Calculations on Ni3ZnGaSn [P-6m2] with phonons alone in PBEsol, at 300 K yield a 300 K mean free path of conduction electrons of 18.9 nm.

Calculations on gamma-PdCl2 [P21/c, #14] with HSE06+D3 yield a theoretical E_g^dir of 2.50 eV and a crystallographic density D_x of 4.56 g/cm3. Measurements on PdCl2 (orthorhombic, Pnnm) find a density of 4 g/cm³ (291 K).

With PBEsol, at 300 K with vibrations, we obtain for SrLaNi4P4 [P4/mmm] a vibrationally corrected PBEsol equilibrium volume at room temperature of 15.23 Å3/atom.

With GGA-PBEsol, we obtain for trigonal Pt2Be2Si [P-3m1, #164] an E_f of -0.46 eV/atom.